AM05 gives Be₁₂Pt (space group No. 139) (+1.5% [001] uniaxial strain) a cell volume per atom of 8.4 A^3/atom.
PET-OMat-S (machine-learned potential) gives BaSc₂SnO₆ (space group No. 123) (remark: without LO-TO splitting) an ω_max(Γ) of 659 cm⁻¹.
SevenNet-0+D3(BJ) (machine-learned potential) gives LiBiO₃ (lithium bismuthate) (space group No. 167) a Hill shear modulus of 51.63 GPa, a Young's modulus E in the Hill approximation of 132.6 GPa, an elastic constant C11 of 183.7 GPa, an elastic constant C12 of 77.94 GPa, an elastic constant C13 of 70.05 GPa and an elastic constant C33 of 130.7 GPa.
DFT-PBE gives ordered Sc₀.₅Al₀.₅N (space group No. 156) (under an applied pressure of 5 GPa) (remark: doubtful) a hole effective mass (harmonic mean over directions) of 8.877 m0.
When NbCl5 (C2/m) is measured, the band gap is 2.7 eV. DFT-PBE gives NbCl₅ (niobium pentachloride) (space group No. 14) a computed Eg of 2.04 eV.
revPBE predicts that Li₂NaPb (space group No. 225) has an electronic DOS in a window of about ±0.2 eV centered on the Fermi energy of 0.450 states/eV per atom and an average vF of 6.264 10⁵ m/s.
r2SCAN+D3(BJ) predicts that ordered Ga₀.₇₅In₀.₂₅Sb (space group No. 8) (remark: doubtful: it includes the strain energy of another functional's geometry) has a ΔEf of -0.17 eV per atom.
DFT-PBEsol gives a sheet of MoS3 (+0.5% biaxial strain in its plane) a mean nearest-neighbor separation of 2.190 angstrom, a thickness between the outermost atoms of 6.124 angstrom, a shortest S–X distance (X in the first shell) of 2.096 angstrom and a first-shell S bond distance (max.) of 2.467 angstrom.
rev-vdW-DF2 gives TiReS4 (space group P-6m2) (on the lattice of TiReSe4) a computed Eg of 0.00 eV.
DFT-PBE predicts that RhCuAl₄ (space group No. 123) has a cell volume per atom of 16.8 A^3/atom.
mBJ gives AlGe₂TaO₆ (space group No. 225) a computed minimum direct energy gap of 2.878 eV.
DFT-r2SCAN predicts that C (space group Fd-3m) (+2% biaxial strain in the (110) plane) has a strain-induced change in total energy of 16.92 meV per atom and a half-trace of the in-plane stress tensor (compression negative) of 23.36 GPa.